Simulation summary

## MnNi₂Ga intermetallic (#123), lattice fixed to that of MnIr₂Ga
DFT-PBEsol results
remark: without LO-TO splitting
highest phonon wavenumber at q = 0 (without LO–TO splitting): 195 cm⁻¹

## Ga2AlP2As (I-4m2)
DFT (LDA) results
remark: without LO-TO splitting
highest phonon wavenumber at q = 0 (without LO–TO splitting): 436 cm⁻¹

## Nb₂TaMo₄ intermetallic (#160)
SevenNet-l3i5 (machine-learned potential) results
remark: without LO-TO splitting
highest phonon wavenumber at q = 0 (without LO–TO splitting): 233 cm⁻¹

## wurtz-stannite Ag₂CdSiS₄, (010) plane strained biaxially by +0.8%
PET-OMAD-S+D3(BJ) (machine-learned potential) results
remark: without LO-TO splitting
highest phonon wavenumber at q = 0 (without LO–TO splitting): 528 cm⁻¹

## iron rhodium cobalt silicide FeRhCoSi (#216), +2% [001] uniaxial strain, lateral dimensions fixed
MACE-MPA-0 (machine-learned potential) results
remark: without LO-TO splitting
highest phonon wavenumber at q = 0 (without LO–TO splitting): 265 cm⁻¹

## calcium magnesium phosphide CaMg₂P₂ (#164)
DFT-PBEsol results
remark: without LO-TO splitting
highest phonon wavenumber at q = 0 (without LO–TO splitting): 328 cm⁻¹

## potassium aluminum fluoride K₂AlF₆ (#164)
SevenNet-l3i5 (machine-learned potential) results
remark: without LO-TO splitting
highest phonon wavenumber at q = 0 (without LO–TO splitting): 497 cm⁻¹

## cadmium magnesium zinc telluride Cd₂Mg₃ZnTe₆ (#1)
DFT-PBEsol results
remark: without LO-TO splitting
highest phonon wavenumber at q = 0 (without LO–TO splitting): 259 cm⁻¹

## LiScCu₄ intermetallic (#216)
DFT-HSE06 results
remark: without LO-TO splitting
highest phonon wavenumber at q = 0 (without LO–TO splitting): 330 cm⁻¹

## ZrZnAg intermetallic (#107)
DFT-PBEsol results
remark: without LO-TO splitting
highest phonon wavenumber at q = 0 (without LO–TO splitting): 187 cm⁻¹

## MnPb4 (Im-3m)
DFT-PBEsol results
remark: without LO-TO splitting
highest phonon wavenumber at q = 0 (without LO–TO splitting): 177 cm⁻¹

## tantalum cobalt sulfide TaCo₃S₄ (#215)
DFT-PBEsol results
remark: not the ground state; doubtful: the run may have ended in a false, metastable or unconverged electronic or spin state; without LO-TO splitting
highest phonon wavenumber at q = 0 (without LO–TO splitting): 407 cm⁻¹